First-principles data

- beta-silicon nitride, Tc dopant on a Si site (TcSi), net spin moment: 1 μB for charge +2, 2 μB for charge +1: HISS + one-dimensional multiphonon theory with HSE06 coupling (remark: depends on where the coupling is taken; such values missed their lab check badly, and real capture can be far faster) direct multiphonon capture cross-section at 300 K (hole capture at charge +1) 1.7e-22 cm²
- InGaZnO4 (IGZO) (space group P2/m, monoclinic), defect pair of an In-site vacancy and a Mg dopant on a Zn site (VIn–MgZn), with an ordered cation distribution, In sublattice site surrounded by 6 O at 2.19 Å on average, net spin moment 1 μB when the charge is -2 and 0 μB when it is -3: HISS + one-dimensional multiphonon theory with HSE06 coupling (remark: the same atoms are lower as another defect; the pair isn't bound at some charges; from an extrapolated curve; other routes probably dominate; such values missed their lab check badly, and real capture can be far faster) direct multiphonon capture cross-section at 300 K (hole capture at charge -3) 7e-16 cm²
- monoclinic gallium oxide, Os dopant on a Ga site (OsGa), on Ga bonded to 6 O at 2.00 Å on average, magnetization 3 μB per cell at charge +2 and 2 μB per cell at charge +1: DD-r²SCAN + one-dimensional multiphonon theory with HSE06 coupling (remark: from an extrapolated curve; other routes probably dominate; depends on where the coupling is taken; such values missed their lab check badly, and real capture can be far faster) direct multiphonon capture cross-section at 300 K (electron capture at charge +2) 3e-23 cm²
- baddeleyite-type hafnium oxide, defect pair of a Si dopant on a Hf site and a C dopant on an O site (SiHf–CO), on O bonded to 4 Hf at 2.20 Å on average, magnetization 1 μB per cell at charge +1 and 0 μB per cell at charge 0: r²SCAN + one-dimensional multiphonon theory with HSE06 coupling (remark: it has rearranged away from the named sites; one charge is never the lowest (negative U); the host also self-traps holes; such values missed their lab check badly, and real capture can be far faster) direct multiphonon capture cross-section at 300 K (hole capture at charge 0) 1.6e-21 cm²